* Al2V3W3 in R32, #155: r²SCAN (remark: metallic, and in good metals electrons carry most of the heat) Pugh's ratio B/G 2.26, longitudinal sound velocity v_L 5.63 km/s, transverse acoustic velocity 2.97 km/s, average elastic wave velocity v_m 3.32 km/s, θ_D 405 K, lower limit of lattice thermal conductivity 1.1 W/mK
* Mo2NbW in Immm, #71: r²SCAN R at λ = 450 nm 60 %, R at λ = 550 nm 59 %, R at λ = 633 nm 60 %, R at λ = 650 nm 61 %
* BrClHg2Se in C2/m, #12: r²SCAN+rVV10 per-atom electron population of the occupied Hg(5d) states 9.9, Hg 5d-band center vs. VBM (occupied states) -5.98 eV, per-atom electron population of the occupied Se(4p) states 4.7, Se 4p-band center vs. VBM (occupied states) -1.97 eV, per-atom electron population of the occupied Br(4p) states 5.6, Br 4p-band center vs. VBM (occupied states) -1.71 eV
* Au2Br6Mn in C2/c, #15: r²SCAN+U+rVV10 site-projected magnetic moment of Mn 4.25 μB, site-projected magnetic moment of Au -0.09 μB
* LiGa(SO4)2 in C2/m: r²SCAN conduction-band effective mass 0.76 m0
* Au5Pd5Sc2 in C2/m, #12: r²SCAN shortest Sc–Pd bond length 2.78 Å, shortest Pd–Au bond length 2.83 Å, shortest Sc–Au bond length 2.83 Å
* Ca3Pb2Pd3Tl in Amm2, #38: r²SCAN E_f -0.67 eV/atom
* CuIrNi2 in P4/mmm, #123: r²SCAN with spin–orbit coupling magnetic anisotropy constant K -6.38 MJ/m³, magnetic anisotropy ΔE -0.63 meV per magnetic atom
* Cu4LaO8Sr3 in Pmc2_1, #26: r²SCAN shifted to the HSE06 gap long-wavelength index of refraction 2.32, ε_∞ 5.39, index of refraction at 589 nm 2.53, double refraction at long wavelengths 0.145, Δn at 589 nm 0.224, photon energy at which the direct absorption coefficient reaches 1 μm⁻¹ 3.05 eV
* AlAu2U in Pnma, #62: r²SCAN per-atom electron population of the occupied Al(3p) states 2.4, DOS-weighted average of E − E_F over occupied Al 3p states -3.27 eV
* CHfSnTa in P-3m1, #164: r²SCAN mean imaginary part of the interband dielectric function from 800 to 2500 nm 32
* La2Mo2O9 (lanthanum dimolybdate) in P1, #1: r²SCAN shifted to the HSE06 gap long-wavelength index of refraction 2.12, ε_∞ 4.48, index of refraction at 589 nm 2.18, double refraction at long wavelengths 0.079, Δn at 589 nm 0.091, constringence 26